DFT results

Crystal; Symmetry; Method; Remark; Lead of parallel spins over the best other order [meV per magnetic atom]
NiMnSe2; P-3m1; r²SCAN; -; 109
Mn₂Fe₃Ti₃O₁₂; P1; r²SCAN+U; -; -77
BaCuO₂ (barium cuprate); Cmcm; r²SCAN+rVV10; -; -6
KLiOs2O6; P63/mmc; r²SCAN; -; -101
Fe₃O₄ (ferrosoferric oxide); I4₁/amd; r²SCAN+U; -; -104
GdGaAl; P6̄m2; r²SCAN; -; -13
MnRu₄Si₃; P4/mmm; PBE; -; -63
BeMn₂O₄; Pnma; r²SCAN+U; -; -27
CuCl4; P21/c; r²SCAN+rVV10; the magnetic order is undecided; 0.0
Cs₃Co₂Fe₃O₁₀; C2; r²SCAN+U; -; -554
ordered Cs₀.₅Rb₀.₅PdF₃; Fm3̄m; r²SCAN+rVV10; -; -372
ZnMnWBr₇; C2; r²SCAN+U+rVV10; -; -152
MnRhIr2Si2; P21/m; r²SCAN; -; -40
PbTcO₄; I4₁/a; r²SCAN; -; -15
Mn₂F₅; C2/c; r²SCAN+U; -; -5.2
SrLa₃ZnNiO₈; Cm; r²SCAN+U; the magnetic order is undecided; 0.0
Mn₂OCl₂; Fdd2; r²SCAN; -; -105
CuMnF₆; I4/mmm; r²SCAN; -; -10.4
RbMn₂AsPo; I4mm; r²SCAN; -; -331
U3Ir4Ge4; Immm; r²SCAN; -; -31.2
NiF₃ (nickel(III) fluoride); R3̄; r²SCAN; -; 12
LiMgTiOsO₆; R3; r²SCAN; -; -67
KScV3O5; Pm; r²SCAN+U; -; -228
NiFe₂O₄ (NFO); P1̄; r²SCAN+U; -; -184